Crystal, Space group, Theory, Thermal pressure coefficient along the a axis at 300 K [MPa/K], ∂Pb/∂T at constant strain at 300 K [MPa/K], Thermal pressure coefficient along the c axis at 300 K [MPa/K]
AlGaO3, R32, r2SCAN, 4.5, 4.5, 4.5
PtLa, Cmcm, r2SCAN, 3.0, 3.1, 3.5
HgCdTe2, R3m, r2SCAN+rVV10, 0.52, 0.52, 0.53
IrEuSi3, I4mm, r2SCAN, 3.6, 3.6, 3.2
titanium diphosphide (TiP2), Pnma, r2SCAN, 4.0, 3.8, 4.3
GaZr2, I4/mcm, r2SCAN, 2.8, 2.8, 3.7
C49 hafnium digermanide, -, r2SCAN, 4.1, 3.0, 4.2
delta-Al3Ni2, P-3m1, r2SCAN, 4.2, 4.2, 3.9